Computed values

Formula, System, Theory, Remark, Excess energy of H on an interstitial site over the most favorable H configuration there [eV]
"H transport along the coincidence interface of Rh(111) with SiO2(0001) (α-quartz, O-terminated)", "commensurate 13:4 interface supercell, rotated 13.9°, SiO2 strained -1.5%/-1.5%", r2SCAN meta-GGA, this method missed its lab check; an idealized interface; some host atoms leave their sites in the lowest form; a lower state lies just beyond the searched zone, 0.00